Calculated properties

a-InGaZnO (In:Ga:Zn = 1:1:4), O atom (bonded to 1 In, 1 Ga and 2 Zn; 2.80 Å from the defect) at an O vacancy holding one H (charge -1; as H on metal; the missing O was bonded to 1 Ga and 2 Zn; nearest metals Ga at 1.6 Å, Zn at 1.7 Å, Zn at 2.3 Å, Zn at 3.1 Å and Zn at 3.2 Å)
functional: LAK on r2SCAN geometries
remark: such values missed their lab check; a learned potential made the glass; metals trap two of the electrons, and in HSE06 such forms are almost never as stable as charge +1; the sign means little, as η is near 1
quadrupole coupling C_Q of ¹⁷O: -2.58 MHz

gaseous FeH(CO), name: carbonylhydridoiron
functional: binary-encounter-Bethe (BEB) theory on Hartree-Fock orbitals with an ωB97M-V threshold
remark: not checked against measurements
electron-impact ionization rate coefficient (Maxwellian electrons, kT = 2 eV): 2.3e-16 m³/s
electron-impact ionization rate coefficient (Maxwellian electrons, kT = 3 eV): 1.6e-15 m³/s

reaction W(CH3)6* → W(CH3)5* + CH3* on Si-terminated tetragonal WSi2(112) precovered with 4.8 CH3 per nm², lateral cell area: 1.24 nm²
functional: harmonic transition-state theory on RPBE//rev-vdW-DF2
remark: the layer rearranges into a higher form than its reference, and a lower one may exist; may be too fast, as any rise to the separated fragments isn't counted
log10 of the reaction probability per collision from the gas (300 °C, if the layer doesn't block it): -23.4

a-GaZnO (Ga:Zn = 2:1), Zn atom (bonded to 4 O; 2.96 Å from the defect) at interstitial H (charge -1; as H on metal; nearest metals Ga at 1.6 Å, Zn at 2.5 Å, Zn at 3.0 Å, Zn at 3.1 Å and Zn at 3.2 Å)
functional: r2SCAN
remark: such values missed their lab check; a learned potential made the glass; usually not the lowest form at this charge
quadrupole coupling C_Q of ⁶⁷Zn: 23.4 MHz
field-gradient asymmetry η: 0.26

rutile tin(IV) oxide (P4_2/mnm), N_O–In_Sn pair, most stable geometry for each charge state
functional: r2SCAN
remark: not checked against measurements
relaxation volume (charge +3, Fermi level at the valence band top): 10.8 Å³
relaxation volume (charge +3, Fermi level at the conduction band bottom): 36.5 Å³

decomposition of surface-bound O3 to surface-bound O2 and O on Ru(10-15) already carrying 8.9 O adatoms per nm², lateral cell area: 1.35 nm²
functional: rev-vdW-DF2
remark: this method missed its lab check on clean surfaces' barriers; the layer rearranges into a higher form than its reference, and a lower one may exist; the search may have missed a lower arrangement of the layer; the barrier may be far too high, as the top wasn't joined to the reactant; any barrier to entering the layer is left out; no saddle, as the path falls straight to the products
energy of the proposed path's top relative to the gas-phase reactant: -2.22 eV

a-InZnO (In:Zn = 1:2), Zn atom (bonded to 4 O; 3.87 Å from the defect) at an O vacancy holding one H (charge +1; as H on metal; the missing O was bonded to 1 In and 3 Zn; nearest metals Zn at 1.9 Å, Zn at 1.9 Å, In at 2.4 Å, Zn at 2.8 Å and In at 3.0 Å)
functional: r2SCAN
remark: not checked against measurements; a learned potential made the glass; includes a lasting rearrangement of the glass; without the cell's charged background, about 0.2 eV higher per unit of positive charge; with the core hole its sign may differ
initial-state Zn 1s binding-energy shift (relative to its element's mean in the defect-free film): -0.02 eV
initial-state Zn 1s binding-energy shift (relative to the same atom without the defect): -0.01 eV

CH3OH* + O* → CH3O* + OH* on Mo(110) predosed to 10.7 O per nm², lateral cell area: 1.12 nm²
functional: optB88-vdW//rev-vdW-DF2
remark: not checked against measurements; the layer rearranges into a lower form than its reference; the layer has a lower arrangement that the search missed
reaction energy (each species adsorbed separately): -0.79 eV

aluminium nitride, Ti_Al–O_N pair, charge -1, spin 3/2, about C1 symmetry, nucleus: Al with 4 N at 1.85 to 1.90 Å, 5.23 Å from the atom with the most spin
functional: DD-PBE0 on HSE06 geometries
remark: the isotropic part lacks core polarization
isotropic ²⁷Al hyperfine coupling a: 16.3 MHz
axial ²⁷Al hyperfine coupling b (A∥ = a + 2b): 0.80 MHz

C(001)-(2×1):H, neutral Si atom on C's site, lateral cell area of 1.01 nm²
functional: r2SCAN+rVV10
remark: this method missed its lab check
segregation energy from the ninth atomic layer to the sixth atomic layer (negative if favourable): -0.02 eV

amorphous Al2O3 on an amorphous InGa3Zn2O8 substrate, Zn atom (bonded to 4 O at 1.88 to 2.22 Å; 2.3 Å from the defect's centre; 1.5 Å into the amorphous InGa3Zn2O8 from the interface) at interstitial H (charge +1; 0.9 Å into the amorphous InGa3Zn2O8 from the interface) in a stack
functional: HSE06
remark: one small model of the interface
intrinsic-atomic-orbital (IAO) charge of Zn (ground state): 1.52 e

Hf0.5Zr0.5O2 (polar orthorhombic Pca2₁) doped with Be on 3.12% of the cation sublattice and charge-balanced by vacancies on 1.56% of O sites, (111)-oriented film at 0% biaxial strain, single Zr16Hf15BeO63 special quasirandom structure, lowest unconstrained polarization-switching path found for 32 formula units
functional: r2SCAN
remark: not checked against measurements
switching barrier: 30.5 meV per formula unit

a C vacancy with added 3 H near the interface of SiO2 on the polar faces of 4H-SiC, 3.8 Å into the 4H-SiC from interface 1, the Si face, (0001), of 4H-SiC against SiO2
functional: HSE06
remark: one site in one model
net spin moment (charge state -1): 0.00 μB

a-GaZnO (Ga:Zn = 1:1), O atom (bonded to 2 Ga and 1 Zn; 3.21 Å from the defect) at an O vacancy holding two H (charge +2; as one H on metal and a hydroxyl; the missing O was bonded to 1 Ga and 2 Zn; nearest metals Ga at 1.7 Å, Zn at 2.1 Å, Zn at 2.1 Å, Zn at 2.9 Å and Zn at 3.8 Å)
functional: r2SCAN
remark: such values missed their lab check; a learned potential made the glass
quadrupole coupling C_Q of ¹⁷O: 4.78 MHz
field-gradient asymmetry η: 0.28

TiN (Fm-3m), (331) surface, unreconstructed, vicinal to Ti-ended (111), second lowest-energy edge termination in PBEsol at midway chemical potentials, whose least coordinated atom is Ti with 2 neighbours, with 0.33 fewer N atoms per period than the crystal and its terraces would have
functional: RPBE on rescaled PBEsol geometries
remark: not checked against measurements
work function: 3.59 eV
experiment: TiN (Fm-3m): work function = 4.5 eV

bare monoclinic ZrO2(-111), reaction Zr* + 2 Zn(CH3)2(g) → [2 Zn in Zr's place]* + Zr(CH3)4(g) at a top Zr atom (originally bonded to 6 O), 1.33 nm² cell
functional: rev-vdW-DF2//r2SCAN+rVV10
remark: not checked against measurements
reaction energy of the conversion: 5.15 eV